rhombohedral Ga4 Rh1 Ru2 Y1 (R-3m, No. 166) by r2SCAN => average imaginary part of the interband relative permittivity (800–2500 nm) 29
Y2ScAgN (P4/mmm) by r2SCAN => average imaginary part of the interband relative permittivity (800–2500 nm) 19
tetragonal In1 Pt9 Sc2 (P4/mmm, No. 123) by r2SCAN => average imaginary part of the interband relative permittivity (800–2500 nm) 33
Zr3TaTe8 (R-3m) by r2SCAN+rVV10 => average imaginary part of the interband relative permittivity (800–2500 nm) 13
La2Zn3GaAl4 (P-4m2) by r2SCAN => average imaginary part of the interband relative permittivity (800–2500 nm) 39
rhombohedral Ba2 Ga6 Pd1 Rh1 (R-3m, No. 166) by r2SCAN => average imaginary part of the interband relative permittivity (800–2500 nm) 38
tetragonal B1 Co1 N1 Sc1 (P4/nmm, No. 129) by r2SCAN => average imaginary part of the interband relative permittivity (800–2500 nm) 21
tetragonal In1 Ir4 Sn3 Y2 (P-4m2, No. 115) by r2SCAN => average imaginary part of the interband relative permittivity (800–2500 nm) 31
monoclinic Bi1 Ca2 In1 Sb1 (P2_1/m, No. 11) by r2SCAN+rVV10 => average imaginary part of the interband relative permittivity (800–2500 nm) 16
orthorhombic Sb1 Sc1 Zr2 (Cmcm, No. 63) by r2SCAN => average imaginary part of the interband relative permittivity (800–2500 nm) 32
TaZn2Al (P4/mmm) by r2SCAN => average imaginary part of the interband relative permittivity (800–2500 nm) 11
tetragonal Mn5 Mo1 Nb4 (P4/mmm, No. 123) by r2SCAN => average imaginary part of the interband relative permittivity (800–2500 nm) 37
tetragonal Ag1 Se4 Sn3 (I4/mmm, No. 139) by r2SCAN+rVV10 => average imaginary part of the interband relative permittivity (800–2500 nm) 13
Ti6FeTe2 (P-62m) by r2SCAN => average imaginary part of the interband relative permittivity (800–2500 nm) 37
monoclinic Ca1 Co1 P1 (C2/m, No. 12) by r2SCAN => average imaginary part of the interband relative permittivity (800–2500 nm) 24
orthorhombic Au1 Hf5 Rh6 (Immm, No. 71) by r2SCAN => average imaginary part of the interband relative permittivity (800–2500 nm) 29
monoclinic Au1 Cu2 Zn2 (C2/m, No. 12) by r2SCAN => average imaginary part of the interband relative permittivity (800–2500 nm) 29
orthorhombic Ge3 Pd2 Sr2 (Cmcm, No. 63) by r2SCAN => average imaginary part of the interband relative permittivity (800–2500 nm) 22
Zr5AgGe3 (P63/mcm) by r2SCAN => average imaginary part of the interband relative permittivity (800–2500 nm) 34
hexagonal Al3 Cu1 Hf3 Rh2 (P-62m, No. 189) by r2SCAN => average imaginary part of the interband relative permittivity (800–2500 nm) 32
Rh3ZnGa2 (P-3m1) by r2SCAN => average imaginary part of the interband relative permittivity (800–2500 nm) 17
trigonal As2 In1 Zn2 (P-3m1, No. 164) by r2SCAN => average imaginary part of the interband relative permittivity (800–2500 nm) 7.9
La2Ni3AlSi4 (P-4m2) by r2SCAN => average imaginary part of the interband relative permittivity (800–2500 nm) 23
Ca3ScAl8 (R3m) by r2SCAN => average imaginary part of the interband relative permittivity (800–2500 nm) 35
LaIr5P2 (Immm) by r2SCAN => average imaginary part of the interband relative permittivity (800–2500 nm) 23
Y4PI5 (C2/m) by r2SCAN+rVV10 => average imaginary part of the interband relative permittivity (800–2500 nm) 6.4
orthorhombic Bi1 C1 Hf3 (Cmcm, No. 63) by r2SCAN => average imaginary part of the interband relative permittivity (800–2500 nm) 34
orthorhombic Al1 In1 La1 (Immm, No. 71) by r2SCAN => average imaginary part of the interband relative permittivity (800–2500 nm) 17
monoclinic Au2 Ba5 N2 (C2/m, No. 12) by r2SCAN+rVV10 => average imaginary part of the interband relative permittivity (800–2500 nm) 11
hexagonal Pr1 Pt1 Sb1 (P6_3mc, No. 186) by r2SCAN => average imaginary part of the interband relative permittivity (800–2500 nm) 20
monoclinic Bi2 Pd1 Sr2 (C2/m, No. 12) by r2SCAN+rVV10 => average imaginary part of the interband relative permittivity (800–2500 nm) 16
ThCr2Si2-type BaRh2As2 by r2SCAN => average imaginary part of the interband relative permittivity (800–2500 nm) 17